Compound; Symmetry; System; Functional; Work function [eV]
TiWAl₂; I4/mmm; (100)-oriented surface; r²SCAN; 4.15
SrCu₉Al₄; I4/mcm; (102)-oriented surface; r²SCAN; 4.07
CsLa3Te4; R-3m; (01-15) surface; r2SCAN+rVV10; 2.64
Gd2GaHf3N3; C2/m; (20-1) surface; r²SCAN; 3.21
La₂Ni₂Ga; Immm; (010)-oriented surface, ISPIN = 1; r²SCAN; 3.51
TaW2B2; P4/mbm; (100) surface; r²SCAN; 4.67
W₂Al₃Si; C222₁; (101)-oriented surface; r²SCAN; 4.59
SrScHf₂N₄; R-3m; (01-18)-oriented surface; r²SCAN; 1.68
Mo3Zn; Pm-3n; (221) surface; r²SCAN; 4.15
Ti6Cu8O3; P-3; (10-11) surface; r²SCAN; 3.97
Zr₆Al₂N; Fm-3m; (311)-oriented surface; r²SCAN; 3.59
NaTi5O4; P63/mmc; (0001) surface; r2SCAN+rVV10; 2.82
BaMo6O12; R-3; (3-1-24) surface; r²SCAN; 4.14
Ti₅Si₃C; P6₃/mcm; (11-22)-oriented surface; r²SCAN; 3.80
HfZn; Cmcm; (100)-oriented surface; GGA-PBEsol; 3.55
NbWB; Cmcm; (111) surface; r²SCAN; 4.65
Y₂Pd₆B; Fm-3m; (111)-oriented surface; r²SCAN; 4.40
TiTaAuN; P-3m1; (0001) surface; GGA-PBEsol; 4.40
YNi₃Ge₃; P4/nmm; (001)-oriented surface, ISPIN = 1; r²SCAN; 4.74
ordered Sn₀.₁Si₀.₉; P2/c; (112)-oriented surface; r²SCAN; 4.70
Ir₅Ge₃; Pbam; (100)-oriented surface; r²SCAN; 4.71
AcCu₂Si₂; I4/mmm; (112)-oriented surface; r²SCAN; 3.70
potarite (PdHg); P4/mmm; (201)-oriented surface; r²SCAN; 4.48
Sc₂HfN₃; P4/nmm; (110)-oriented surface; r²SCAN; 2.12